Task: estimate the r²SCAN+rVV10 result for an Ir self-adatom on Ir(111) with 25 at.% Pd in the outermost layer (remark: the added element's arrangement is assumed).
Answer: minimum adatom–Ir distance at the TS of the lowest-barrier hop 2.34 Å, height h at the TS of the most favorable hop, above the top atom of the clean surface 1.83 Å, net atomic charge from Bader analysis at the saddle of the easiest hop -0.04 e and absolute Hirshfeld spin moment of the adatom at the saddle point of the easiest hop 1.44 μ_B